DFT results

Q: What does B2GP-PLYP-D3(BJ)//ωB97X-D3(BJ) give for electron-impact ion-pair formation from gas-phase RuO2I giving RuOI⁺ and O⁻ (remark: not checked against measurements; a ground state's spin is unsure)?
A: The thermochemical threshold E_th(0 K) is 12.92 eV.

Q: What does ωB97M-V//ωB97X-D3(BJ) give for the polar dissociation of an isolated RuH2F molecule by electron impact to isomerized RuH2⁺ and F⁻ (remark: not checked against measurements; a species has a lower, rearranged form)?
A: The thermochemical threshold E_th(0 K) is 8.18 eV.

Q: What does r2SCAN-D4//ωB97X-D3(BJ) give for dissociative electron ionisation of an isolated CHF2CF2CHF2 molecule into CHF2CFCHF2⁺, atomic fluorine and 2 outgoing electrons (parent molecule: 1,1,2,2,3,3-hexafluoropropane)?
A: The thermochemical threshold E_th(0 K) is 14.33 eV.

Task: estimate the ωB97M-V//ωB97X-D3(BJ) result for dissociative electron ionisation of an isolated GaH2(OH2) molecule into GaH(OH2)⁺, atomic hydrogen and 2 outgoing electrons (remark: not checked against measurements).
Answer: thermochemical threshold E_th(0 K) 9.11 eV

Q: What does B2GP-PLYP-D3(BJ)//ωB97X-D3(BJ) give for the gas-phase dissociative electron attachment e⁻ + NbCl4(SMe) → NbCl4 + SMe⁻ (remark: not checked against measurements)?
A: The thermochemical threshold E_th(0 K) is 0.57 eV.

Q: What does PBE0-D3(BJ)//ωB97X-D3(BJ) give for the gas-phase ion-pair formation e⁻ + Cu(OH) → Cu⁺ + OH⁻ + e⁻ (remark: not checked against measurements)?
A: The thermochemical threshold E_th(0 K) is 9.33 eV.

Q: What does CCSD(T)//ωB97X-D3(BJ) give for dissociative electron capture by gaseous In(SH)2 to form the In(SH)⁻ anion and neutral SH (remark: not checked against measurements)?
A: The thermochemical threshold E_th(0 K) is 0.87 eV.

Task: estimate the ωB97M-V//ωB97X-D3(BJ) result for electron-impact ion-pair formation from gas-phase CCl3O giving COCl2⁺ and Cl⁻ (parent molecule: trichloromethoxy radical) (remark: not checked against measurements).
Answer: thermochemical threshold E_th(0 K) 7.17 eV

Task: estimate the r2SCAN-D4//ωB97X-D3(BJ) result for the SeCl⁻ + SiH3⁺ ion-pair channel of gas-phase Se(SiH3)Cl under electron impact (remark: not checked against measurements).
Answer: thermochemical threshold E_th(0 K) 8.85 eV

Task: estimate the B2GP-PLYP-D3(BJ)//ωB97X-D3(BJ) result for the gas-phase ion-pair formation e⁻ + Ta(NtBu)Br2 → Ta(NtBu)Br⁺ + Br⁻ + e⁻ (remark: not checked against measurements).
Answer: thermochemical threshold E_th(0 K) 8.21 eV

Task: estimate the CCSD(T)//ωB97X-D3(BJ) result for the gas-phase dissociative electron attachment e⁻ + MgCl(OH) → Mg(OH) + Cl⁻ (remark: not checked against measurements).
Answer: thermochemical threshold E_th(0 K) 1.28 eV

Task: estimate the ωB97M-V//ωB97X-D3(BJ) result for the gas-phase dissociative ionization e⁻ + MoOCl(OtBu) → MoCl(OtBu) + O⁺ + 2 e⁻ (remark: not checked against measurements).
Answer: thermochemical threshold E_th(0 K) 20.41 eV

Q: What does PBE0-D3(BJ)//ωB97X-D3(BJ) give for the gas-phase dissociative ionization e⁻ + RuF3Cl → RuF2Cl⁺ + F + 2 e⁻ (remark: not checked against measurements; a ground state's spin is unsure)?
A: The thermochemical threshold E_th(0 K) is 13.33 eV.

Task: estimate the B2GP-PLYP-D3(BJ)//ωB97X-D3(BJ) result for the gas-phase ion-pair formation e⁻ + nBuSH → nBu⁺ (rearranged) + SH⁻ + e⁻ (parent molecule: 1-butanethiol) (remark: not checked against measurements).
Answer: thermochemical threshold E_th(0 K) 7.91 eV

Task: estimate the ωB97M-V//ωB97X-D3(BJ) result for the gas-phase dissociative ionization e⁻ + InH3(NCMe) → InH2(NCMe)⁺ + H + 2 e⁻ (NCMe: acetonitrile) (remark: not checked against measurements).
Answer: thermochemical threshold E_th(0 K) 8.47 eV

Q: What does PBE0-D3(BJ)//ωB97X-D3(BJ) give for electron-impact ion-pair formation from gas-phase CF2I2 giving CFI2⁺ and F⁻ (remark: not checked against measurements)?
A: The thermochemical threshold E_th(0 K) is 9.06 eV.

Q: What does CCSD(T)//ωB97X-D3(BJ) give for the gas-phase dissociative ionization e⁻ + AlMe2Cl → AlMe2⁺ + Cl + 2 e⁻ (remark: not checked against measurements)?
A: The thermochemical threshold E_th(0 K) is 11.45 eV.

Task: estimate the PBE0-D3(BJ)//ωB97X-D3(BJ) result for electron-impact ion-pair formation from gas-phase SiCl(OH) giving Si(OH)⁺ and Cl⁻ (remark: not checked against measurements).
Answer: thermochemical threshold E_th(0 K) 7.84 eV

Q: What does B2GP-PLYP-D3(BJ)//ωB97X-D3(BJ) give for the process SiHF2Br(g) + e⁻ → SiF2Br(g) + H⁺(g) + 2e⁻ (remark: not checked against measurements)?
A: The thermochemical threshold E_th(0 K) is 17.55 eV.

Task: estimate the r2SCAN-D4//ωB97X-D3(BJ) result for the gas-phase dissociative ionization e⁻ + Zr(CH2SiMe3)Cl3 → ZrCl3 + CH2SiMe3⁺ (rearranged) + 2 e⁻ (remark: not checked against measurements).
Answer: thermochemical threshold E_th(0 K) 9.57 eV

Task: estimate the r2SCAN-D4//ωB97X-D3(BJ) result for the gas-phase DI process e⁻ + Mg(SiH3)Cl → 2e⁻ + MgCl⁺ + SiH3 (remark: not checked against measurements).
Answer: thermochemical threshold E_th(0 K) 10.11 eV

Task: estimate the ωB97M-V//ωB97X-D3(BJ) result for the gas-phase dissociative ionization e⁻ + TeCl(SMe) → Te(SMe)⁺ + Cl + 2 e⁻ (remark: not checked against measurements; a ground state's spin is unsure).
Answer: thermochemical threshold E_th(0 K) 10.82 eV

Task: estimate the ωB97M-V//ωB97X-D3(BJ) result for the gas-phase ion-pair formation e⁻ + BMe(OH2) → B(OH2)⁻ (as loosely held pieces) + CH3⁺ + e⁻ (remark: not checked against measurements).
Answer: thermochemical threshold E_th(0 K) 7.98 eV

Q: What does B2GP-PLYP-D3(BJ)//ωB97X-D3(BJ) give for the gas-phase dissociative ionization e⁻ + PH2(OiPr) → PH2 + OiPr⁺ (rearranged) + 2 e⁻ (remark: not checked against measurements)?
A: The thermochemical threshold E_th(0 K) is 8.98 eV.